DFT results

At the r²SCAN level, AgInSiS4 [I-4] shows a net spin moment of 0.0 μB per atom.
According to RPA, on RPBE's structures, the V3Pd2C2(0001) surface [R-3m] (sites: 2) has a RPA adsorption energy of CO of -0.69 eV.
According to r²SCAN, the CaCd(SO4)2(100) surface [I-4m2] has an E_vac − E_VBM of 7.8 eV.
At the HSE06 level, LiBa2Mg2Al5N8 [P-1] shows a computed SOC-corrected band gap of 3.56 eV, a density of 4.30 g/cm³ and an energy relative to competing phases of 8 meV/atom.
At the r²SCAN+U level, Ca12Cr11TaO48 [C222] (remark: the magnetic order is undecided) shows a largest site-resolved magnetic moment of 0.18 μB and an abs((N_↑ − N_↓)/(N_↑ + N_↓)) at EF of 100 %.
At the r²SCAN level, SrLa3Ta2V2O12 [P1] shows a largest site-resolved magnetic moment of 2.01 μB, a net magnetization of 0.00 T and a ferromagnetic stabilization energy relative to the lowest competing magnetic order of -4 meV per magnetic atom.
According to r²SCAN, the ZrTiC(211) surface [F-43m] has a specific surface energy of 2.4 J/m^2.
At the r²SCAN level, ZrCu [P4/nmm] shows a density of 7.42 g/cm³, an energy relative to competing phases of 40 meV/atom, an E_coh of 4.92 eV per atom and an electronic density of states at the Fermi level N(EF) of 0.59 per eV per atom. Experiment gives ZrCu (amorphous) a density of 7.3 g/cm³ (melt-spun metallic glass ribbon).
At the r²SCAN+U level, Ni13RuO14 [R-3] shows a volume per atom of 9 Å³ per atom.
According to r²SCAN, the Ca2NiSi3(110) surface [C2221] (spin-restricted) has a specific surface energy of 1.0 J/m^2.
According to r²SCAN, Y5Ni6Pd6 [Imm2] has a volume per atom of 17 Å³ per atom.
According to r²SCAN, the (001) surface of NaSr23MnW7N32 [Cm] (no spin) has a specific surface energy of 0.7 J/m^2.